According to DFT-r2SCAN, EuNbO4 (C2/c) has a ⟨q_Bader⟩(Eu) of 2.18 e, a ⟨q_Bader⟩(Nb) of 2.79 e and a ⟨q_Bader⟩(O) of -1.24 e.
According to DFT-r2SCAN, barium cadmium pyrophosphate (BaCdP2O7) (#2) has a ⟨q_Bader⟩(Ba) of 1.71 e, a ⟨q_Bader⟩(Cd) of 1.44 e, a ⟨q_Bader⟩(P) of 3.86 e and a ⟨q_Bader⟩(O) of -1.55 e.
At the DFT-r2SCAN level, Ni2ZnIn2 (Immm) shows a ⟨q_Bader⟩(Ni) of -0.49 e, a ⟨q_Bader⟩(Zn) of 0.13 e and a ⟨q_Bader⟩(In) of 0.43 e.
At the DFT-r2SCAN level, Ni5P2 (Ibam) shows a ⟨q_Bader⟩(Ni) of 0.16 e and a ⟨q_Bader⟩(P) of -0.41 e.
At the r2SCAN+rVV10 level, RhGe2Te2Se2 (#12) shows a ⟨q_Bader⟩(Rh) of -0.32 e, a ⟨q_Bader⟩(Ge) of 0.62 e, a ⟨q_Bader⟩(Te) of 0.05 e and a ⟨q_Bader⟩(Se) of -0.51 e.
According to DFT-r2SCAN, Ti6GaP2 (#189) has a ⟨q_Bader⟩(Ti) of 1.03 e, a ⟨q_Bader⟩(Ga) of -2.05 e and a ⟨q_Bader⟩(P) of -2.07 e.
According to r2SCAN+rVV10, CaIn2Te4 (#87) has a ⟨q_Bader⟩(Ca) of 1.53 e, a ⟨q_Bader⟩(In) of 0.83 e and a ⟨q_Bader⟩(Te) of -0.80 e.
According to DFT-r2SCAN, Ca3InN3 (#63) has a ⟨q_Bader⟩(Ca) of 1.44 e, a ⟨q_Bader⟩(In) of 0.92 e and a ⟨q_Bader⟩(N) of -1.75 e.
At the r2SCAN+rVV10 level, Rb2In2As3 (C2/m) shows a ⟨q_Bader⟩(Rb) of 0.75 e, a ⟨q_Bader⟩(In) of 0.67 e and a ⟨q_Bader⟩(As) of -0.95 e.
According to DFT-r2SCAN, Sc4Ni3Pt2 (#12) has a ⟨q_Bader⟩(Sc) of 1.58 e, a ⟨q_Bader⟩(Ni) of -0.82 e and a ⟨q_Bader⟩(Pt) of -1.92 e.
According to DFT-r2SCAN, CaLaZn4 (#71) has a ⟨q_Bader⟩(Ca) of 1.39 e, a ⟨q_Bader⟩(La) of 1.35 e and a ⟨q_Bader⟩(Zn) of -0.69 e.
At the r2SCAN+rVV10 level, BaSr2MnSe4 (#63) shows a ⟨q_Bader⟩(Ba) of 1.49 e, a ⟨q_Bader⟩(Sr) of 1.49 e, a ⟨q_Bader⟩(Mn) of 1.04 e and a ⟨q_Bader⟩(Se) of -1.38 e.
At the DFT-r2SCAN level, Sr4Ti3IrO12 (#83) shows a ⟨q_Bader⟩(Sr) of 1.63 e, a ⟨q_Bader⟩(Ti) of 2.31 e, a ⟨q_Bader⟩(Ir) of 1.84 e and a ⟨q_Bader⟩(O) of -1.28 e.
According to DFT-r2SCAN, Ag4InGa2 (#1) has a ⟨q_Bader⟩(Ag) of -0.16 e, a ⟨q_Bader⟩(In) of 0.38 e and a ⟨q_Bader⟩(Ga) of 0.14 e.
At the DFT-r2SCAN level, La2Rh4GaSb3 (P-4m2) shows a ⟨q_Bader⟩(La) of 1.59 e, a ⟨q_Bader⟩(Rh) of -0.85 e, a ⟨q_Bader⟩(Ga) of 0.24 e and a ⟨q_Bader⟩(Sb) of 0.00 e.
According to DFT-r2SCAN, bismuth niobate (BiNbO4) (#36) has a ⟨q_Bader⟩(Bi) of 2.02 e, a ⟨q_Bader⟩(Nb) of 2.89 e and a ⟨q_Bader⟩(O) of -1.23 e.
According to r2SCAN+rVV10, C17H14ClNO5 (#2) has a ⟨q_Bader⟩(C) of 0.34 e, a ⟨q_Bader⟩(H) of 0.12 e, a ⟨q_Bader⟩(O) of -1.19 e, a ⟨q_Bader⟩(N) of -1.34 e and a ⟨q_Bader⟩(Cl) of -0.27 e.
At the r2SCAN+U level, PbCuF4 (I4/mcm) shows a ⟨q_Bader⟩(Pb) of 1.65 e, a ⟨q_Bader⟩(Cu) of 1.40 e and a ⟨q_Bader⟩(F) of -0.76 e.
At the r2SCAN+rVV10 level, Ag2ZnSiTe4 (#121) shows a ⟨q_Bader⟩(Ag) of 0.13 e, a ⟨q_Bader⟩(Zn) of 0.61 e, a ⟨q_Bader⟩(Si) of 0.88 e and a ⟨q_Bader⟩(Te) of -0.44 e.
According to DFT-r2SCAN, CaMgSn6 (P4/mmm) has a ⟨q_Bader⟩(Ca) of 1.33 e, a ⟨q_Bader⟩(Mg) of 1.51 e and a ⟨q_Bader⟩(Sn) of -0.47 e.
At the r2SCAN+rVV10 level, C9H7BN10 (#2) shows a ⟨q_Bader⟩(C) of 0.10 e, a ⟨q_Bader⟩(H) of 0.10 e, a ⟨q_Bader⟩(B) of 2.31 e and a ⟨q_Bader⟩(N) of -0.39 e.
At the DFT-r2SCAN level, LiMg(NH3)2(BH4)3 (#176) shows a ⟨q_Bader⟩(Li) of 0.91 e, a ⟨q_Bader⟩(Mg) of 1.74 e, a ⟨q_Bader⟩(B) of 1.81 e, a ⟨q_Bader⟩(N) of -1.27 e and a ⟨q_Bader⟩(H) of -0.31 e.
At the DFT-r2SCAN level, CaMg9Au2 (#141) shows a ⟨q_Bader⟩(Ca) of 1.35 e and a ⟨q_Bader⟩(Au) of -4.46 e.
According to DFT-r2SCAN, Ta3Co (Pm-3n) has a ⟨q_Bader⟩(Ta) of 0.40 e and a ⟨q_Bader⟩(Co) of -1.19 e.
At the DFT-r2SCAN level, YRuB (#187) shows a ⟨q_Bader⟩(Y) of 1.70 e, a ⟨q_Bader⟩(Ru) of -1.16 e and a ⟨q_Bader⟩(B) of -0.54 e.
At the r2SCAN+rVV10 level, HgZnSe2 (Pna21) shows a ⟨q_Bader⟩(Hg) of 0.44 e, a ⟨q_Bader⟩(Zn) of 0.83 e and a ⟨q_Bader⟩(Se) of -0.64 e.
According to r2SCAN+rVV10, RbNpSe2 (#166) has a ⟨q_Bader⟩(Rb) of 0.79 e, a ⟨q_Bader⟩(Np) of 1.80 e and a ⟨q_Bader⟩(Se) of -1.29 e.
According to r2SCAN+U, BiCu2VO6 (P-1) has a ⟨q_Bader⟩(Bi) of 1.97 e, a ⟨q_Bader⟩(Cu) of 1.25 e, a ⟨q_Bader⟩(V) of 2.26 e and a ⟨q_Bader⟩(O) of -1.12 e.
According to DFT-r2SCAN, TiMn5Co6 (#71) has a ⟨q_Bader⟩(Ti) of 1.37 e, a ⟨q_Bader⟩(Mn) of 0.43 e and a ⟨q_Bader⟩(Co) of -0.59 e.
At the DFT-r2SCAN level, Ba3PtIn3 (#12) shows a ⟨q_Bader⟩(Ba) of 1.15 e, a ⟨q_Bader⟩(Pt) of -1.45 e and a ⟨q_Bader⟩(In) of -0.67 e.
At the r2SCAN+rVV10 level, Sr3Sc2Bi4 (#12) shows a ⟨q_Bader⟩(Sr) of 1.41 e, a ⟨q_Bader⟩(Sc) of 1.48 e and a ⟨q_Bader⟩(Bi) of -1.80 e.
At the DFT-r2SCAN level, EuYbPd2Pb4 (Amm2) shows a ⟨q_Bader⟩(Eu) of 1.28 e, a ⟨q_Bader⟩(Yb) of 1.36 e, a ⟨q_Bader⟩(Pd) of -0.78 e and a ⟨q_Bader⟩(Pb) of -0.27 e.